Computed values

1. CuInTe2 in Pmn21: PET-OMat-S (machine-learned potential) energy of formation -0.24 eV per atom [lab value: CuInTe2 (I-42d): formation enthalpy = -107.1 kJ/mol]
2. monoclinic Cu₅Au₅Sn₂ in P2₁, (2,2) superlattice: HSE volume 16.1 Å³ per atom
3. cubic FeCoRuGe in F4̄3m, (1,1) superlattice: TM (remark: doubtful: it includes the strain energy of another functional's geometry) energy of formation -0.25 eV per atom
4. tetragonal FeNi₄ in I4/m: r²SCAN net moment 1.14 μB per atom [lab value: Ni0.8Fe0.2 (alloy, Fm-3m): saturation moment per atom = 1 μB]
5. tetragonal Gd₂MoO₂ in I4/mmm: HSE largest spin moment on one atom 6.865 μB
6. hexagonal HfTi₆In in P6̄m2: N12-SX density of states within about 0.4 eV of the Fermi level 0.653 states/eV per atom
7. orthorhombic ordered AlSb₀.₅As₀.₅ in Cmmm, (3,3) superlattice: GGA-PBEsol median energy of the optical transitions 3.734 eV
8. monoclinic Ti₂PdIrSiGe in Pm, (1,1) superlattice: v2-sregTM density of states within about 0.4 eV of the Fermi level 0.642 states/eV per atom